DFT results

Within the Wannier-Mott model (on r²SCAN's masses and permittivity), Cs2TiS3 (space group Cmcm) is found to have a binding energy of the exciton by the Wannier-Mott model of 0.360 eV and a radius of the exciton by the Wannier-Mott model of 4.3 Å.
PbCoO(PO4) (space group C2/c) was studied in r²SCAN+U, where its density equals 6.41 g/cm³ and its energy above competing phases equals 33 meV/atom.
Within r²SCANh, TlAcSe2 (space group I41/amd) is found to have a formation energy of -1.68 eV/atom.
Na3Tm5Ag2Te10 (space group P-3m1) (element: Ag) was studied in r²SCAN, harmonic, where its lowest optical phonon at Γ (negative if imaginary) by r2SCAN equals 14 cm⁻¹, its highest phonon at Γ without the LO shift by r2SCAN equals 187 cm⁻¹, its lowest phonon among the waves that double the cell (negative if imaginary) by r2SCAN equals 7 cm⁻¹, its most imaginary phonon (negative, or 0 if there is none) by r2SCAN equals 0 cm⁻¹, its top of the phonon spectrum by r2SCAN equals 188 cm⁻¹ and its mean phonon frequency by r2SCAN equals 96 cm⁻¹.
Within r2SCAN, Li2Rh4Sn3 (space group R-3m) is found to have a volume of 16.4 Å³/atom.
ordered K0.75Li1.25In (space group I222) was studied in HSE06, where its calculated band gap equals 0.00 eV.
MgB2C2 (space group Cmce) was studied in diffusion Monte Carlo on cohesion (with LDA's fixed nodes), where its cohesive energy by diffusion Monte Carlo equals 5.99 eV per atom.
Within r²SCAN+rVV10, Na4MoFe2As4 (space group P-42m) is found to have a largest altermagnetic splitting of 0.76 eV, a mean altermagnetic splitting of 0.118 eV and a lead of the best altermagnetic order over the best other of -0.9 meV per magnetic atom.
Within r2SCAN, Pd3TlH (space group Pm-3m) is found to have a net magnetic moment of 0.00 μB/atom.
Mn2CoNi2 (space group I4/mmm) was studied in r2SCAN, where its volume equals 11.8 Å³/atom.
AgAuBr2 (space group P-42m) was studied in HSE06, where its calculated least direct gap equals 2.54 eV.
Within PBE, Lu(OH)2Cl (space group P21/m) is found to have a formation energy of -2.05 eV/atom.